First-principles data

Cs(NH3)OH (P21/c), (001) surface, ending in H (out of CsH2) over O, O, H, CsH (out of CsH2), H, N, H, 2 H, Cs, H, N, N, H, Cs, 2 H, H, N, H and CsH2 by r²SCAN+rVV10 -> occupied surface-state energy relative to the VBM 0.80 eV, energy of the lowest unoccupied surface state below the CBM 1.15 eV, half the trace of the surface stress tensor (tensile positive) -0.1 N/m
yttrium oxytungstate (P2_12_12_1), (010)-oriented surface, terminated by a half layer of Y, with 4 O, 3 O, YO, Y, 3 O, W2O, W2O, 3 O, Y, YO, 3 O, 4 O, 4 Y and 4 O beneath by DFT-r2SCAN -> occupied surface-state energy relative to the VBM 0.28 eV, half the trace of the surface stress tensor (tensile positive) -0.6 N/m
rocksalt cadmium monosulfide, (111)-oriented surface, terminated by a half layer of S, with Cd beneath by DFT-r2SCAN -> occupied surface-state energy relative to the VBM 0.58 eV, half the trace of the surface stress tensor (tensile positive) -0.2 N/m
BaF7MgMn (P2_1/c), (12-1)-oriented surface, terminated by a half layer of F, with a half layer of F and F beneath by r²SCAN+U -> occupied surface-state energy relative to the VBM 0.73 eV, half the trace of the surface stress tensor (tensile positive) 0.3 N/m
Ba4ORbSb3 (I4/mcm), (112)-oriented surface, terminated by a half layer of Rb2O2, with Ba beneath by r²SCAN+rVV10 -> occupied surface-state energy relative to the VBM 0.20 eV, half the trace of the surface stress tensor (tensile positive) 0.5 N/m
Al10O16Zn (R3m), (11-20)-oriented surface, terminated by a half layer of Al4O8, with ZnAl6O8 beneath by DFT-r2SCAN -> occupied surface-state energy relative to the VBM 0.21 eV, energy of the lowest unoccupied surface state below the CBM 0.88 eV, half the trace of the surface stress tensor (tensile positive) 0.3 N/m
molybdic anhydride (Pc), (010)-oriented surface, O-terminated, with MoO beneath by DFT-r2SCAN -> occupied surface-state energy relative to the VBM 0.43 eV, half the trace of the surface stress tensor (tensile positive) 0.0 N/m
Cl18K2Nb6Sr (R-3), (0001)-oriented surface, terminated by a half layer of Sr, with KCl3 beneath by DFT-r2SCAN -> occupied surface-state energy relative to the VBM 0.16 eV, half the trace of the surface stress tensor (tensile positive) -0.4 N/m